Computed values

DD-RSH-CAM predicts that a nitrogen-for-oxygen substitution (N_O) in Rb2Na3ReO6 in C2/m, no. 12 (on the 8j site with fractional coordinates 0.22, 0.37, 0.7) has a (2+/3+) level relative to the valence band maximum of 1.15 eV, a (2+/3+) level's depth below the conduction band minimum of 4.08 eV, an acceptor ionization energy (-/0) of 3.81 eV and a (-/0) level's depth below the conduction band minimum of 1.42 eV.
DD-RSH-CAM predicts that a cobalt-for-magnesium substitution (Co_Mg) in MgGeTeO6 in P-31c, no. 163 has a (+/2+) level relative to the valence band maximum of 0.40 eV, a (+/2+) level's depth below the conduction band minimum of 6.18 eV, a (0/+) level relative to the valence band maximum of 2.00 eV and a donor ionization energy (0/+) of 4.59 eV.
r²SCAN+rVV10 with HSE06 band edges predicts that a thulium vacancy (V_Tm) in CsTmZnSe3 in Cmcm, no. 63 (remark: further charges may be stable; 4f levels left out) has a (-/+) level relative to the valence band maximum of 0.72 eV, a (-/+) level's depth below the conduction band minimum of 2.35 eV, a (3-/2-) level relative to the valence band maximum of 1.61 eV and a (3-/2-) level's depth below the conduction band minimum of 1.46 eV.
r²SCAN with HSE06 band edges predicts that the copper self-interstitial (Cu_i) in monoclinic Cu2SiS3 (in the growth environment that most promotes this defect) has a formation energy (E_F = E_g/2) of 1.78 eV.
HSE06 predicts that a sulfur-for-phosphorus substitution (S_P) in Ca5P8 in C2/m, no. 12 (lattice site 4i, frac. coords [0.28, 0, 0.74]) has a (-/+) level relative to the valence band maximum of 1.43 eV and a (-/+) level's depth below the conduction band minimum of 0.45 eV.
r²SCAN with HSE06 band edges predicts that a potassium vacancy (V_K) in KAgO in I4/mmm, no. 139 (remark: further charges may be stable) has an acceptor ionization energy (-/0) of 0.84 eV and a (-/0) level's depth below the conduction band minimum of 2.10 eV.
r²SCAN+rVV10 with HSE06 band edges gives a tin-for-antimony substitution (Sn_Sb) in wurtzite AlSb (in the growth environment that most promotes this defect) a formation energy E_f of the defect with charge -1 for a Fermi level at the top of the valence band of 1.18 eV.
r²SCAN predicts that the Fe5Si (0001) surface in P-3m1, no. 164 (outermost layer a half-occupied layer of Si, subsurface Fe) has an out-of-plane displacement of outer silicon atoms (positive away from the slab centre) of -0.28 Å.